{"compound": "U3HfN4", "space_group": "P2/c, #13", "method": "DFT (r2SCAN)", "shear modulus [GPa]": 88, "Young's modulus [GPa]": 229}
{"compound": "Sc4N3", "space_group": "R-3m", "system": "(01-18) surface", "method": "the study of adsorption in HSE06 (starting from r²SCAN's structures)", "adsorption energy of H by HSE06 [eV]": -0.57}
{"compound": "KNaGa2O4", "space_group": "I-4, #82", "method": "DFT (r2SCAN)", "shear modulus [GPa]": 31, "Young's modulus [GPa]": 81}
{"compound": "K3As2Te4", "space_group": "P2_1/c, #14", "method": "DFT (r2SCAN)", "density [g/cm³]": 3.65, "energy above competing phases [meV/atom]": 36, "cohesive energy [eV/atom]": 2.61}
{"compound": "NaAcS2", "space_group": "I4_1/amd, #141", "method": "DFT (r2SCAN)", "energy of the cheapest swap of two unlike atoms [eV]": 0.72}
{"compound": "spinel cobalt gallate", "system": "gap: HSE06, wavelength: 589, thickness: 500", "method": "r²SCAN with independent particles and HSE06's gap, at long wavelengths", "long-wave refractive index by independent particles": 1.90, "long-wave birefringence by independent particles": 0.001, "experiment": "refractive index = 1.999 (spinel, single crystal, at 600 nm, ellipsometry)"}
{"compound": "scandium dioxide (ScO2)", "space_group": "C2/m, #12", "system": "(001) facet", "method": "DFT (r2SCAN)", "surface energy [J/m²]": 1.19}
{"compound": "TlAgS", "space_group": "Pnma", "system": "interstitial H", "method": "a hydrogen-like model (on r²SCAN's band mass)", "remark": "a hydrogen-like estimate", "defect's donor level, below the conduction-band bottom [eV]": 0.01, "defect's deepest level, from the nearer band edge [eV]": 0.01}
{"compound": "Zn16Si15CAs16P16", "space_group": "C2", "method": "r²SCANh", "formation energy [eV per atom]": -0.30}
{"compound": "Ti12Ga8SiN3", "space_group": "R32, #155", "system": "non-spin-polarized", "method": "DFT (r2SCAN)", "density [g/cm³]": 5.88, "cohesive energy [eV/atom]": 4.92, "states at Fermi level [per eV per atom]": 0.756}
{"compound": "ZrFe3", "space_group": "P3m1", "method": "DFT (r2SCAN)", "mean surface energy of the equilibrium shape [J/m²]": 2.37, "share of the equilibrium shape on its main form of face [%]": 27, "flatness of the equilibrium shape": 1, "elongation of the equilibrium shape": 1, "sphericity of the equilibrium shape": 0.98, "formation energy of a 5 nm particle [eV per atom]": 0.122}
{"compound": "Sr24V15O60(PO4)", "space_group": "R3m, #160", "method": "DFT (r2SCAN)", "formation energy [eV per atom]": -3.13}